bare W(110) surface, reaction [C5H7O2]* + MoOF4 → F* + [C5H7O2]MoOF3* at a full inhibitor layer of acetylacetone (enol) (bound by Hacac → C5H7O2* + ½ H2; 2.7 per nm²), 1.48 nm² cell | r2SCAN+rVV10 (remark: not checked against measurements; an unconfirmed saddle; the adsorbed precursor is ionized, so this holds only at about one per cell) | E_a from the adsorbed state 0.61 eV
Al (Fm-3m), Mo_Al at the ISF on the (111) plane, relative to its site in the bulk | RPBE on rescaled r2SCAN geometries (VASP) (remark: not checked against measurements; the reference site may not be converged) | segregation energy in a hexagonally stacked layer 1.2 Å from the fault centre 0.029 eV | segregation energy in a cubic-stacked layer 3.5 Å from the fault centre 0.106 eV | segregation energy in a cubic-stacked layer 5.8 Å from the fault centre -0.071 eV
diamond cubic Si (Fd-3m), interstitial Os, charge 0, spin 1, about Td symmetry, nucleus: Si with 4 Si at 2.35 to 2.36 Å, 5.95 Å from the atom with the most spin, mean of 12 alike | HSE06 hybrid DFT | Voronoi spin population of the atom 0.007 electrons | PAW-sphere s spin population of the atom 0.001 electrons | l = 1 component of the spin population in the atom's PAW sphere 0.002 electrons
interstitial H2 molecule in amorphous In-Ga-Zn oxide (In:Ga:Zn = 3:2:1), mean over sites beside voids, Fermi level at the conduction band minimum, against H2 gas | HISS (remark: a learned potential made the glass; not checked against measurements) | formation energy of intact H2 in charge state 0 0.22 eV